DFT results

In4Al2AsBi5 [P3m1]
functional: HSE12s
calculated band gap: 0.00 eV

orthorhombic Fr2CuAgO4 [Amm2, orthorhombic], uniaxially strained by +3% along [100], zero transverse strain
functional: HSE06
calculated band gap: 2.73 eV

InAl2Sn [Fm-3m], on the lattice of InGa2Sn
functional: PBEsol
calculated band gap: 0.00 eV

rhombohedral ordered In0.5Ga0.5S [R3m, rhombohedral], (0001) biaxial strain, ε = -2%
functional: rev-vdW-DF2
calculated band gap: 1.21 eV

rhombohedral ordered Hg0.5Cd0.5Se [R3m, rhombohedral]
functional: HSE06
calculated band gap: 0.48 eV

trigonal Rb2HfCl6 [P-3m1, trigonal], same cell size and shape as Rb2TiCl6
functional: GW (G0W0@HSE06)
calculated band gap: 7.17 eV

monoclinic ordered AgAuSe0.5S0.5 [Pm, monoclinic]
functional: DD-RSH-CAM
calculated band gap: 2.15 eV

CsK2Rb2F5 [C2/m], -3% uniaxial strain along [001], other dimensions held
functional: HSE06
calculated band gap: 7.81 eV

NaInSTe [Cc]
functional: DD-r²SCANH
calculated band gap: 3.02 eV

trigonal CoNi2Si6 [P-3m1, trigonal]
functional: HSE06
calculated band gap: 0.00 eV

AuSbSe2 [R-3m], on the lattice of AuIrSe2
functional: HSE06
calculated band gap: 0.33 eV

hexagonal Sn3Cu2In [P-6m2, hexagonal], same cell size and shape as Ag3Cu2In
functional: HSE03
calculated band gap: 0.00 eV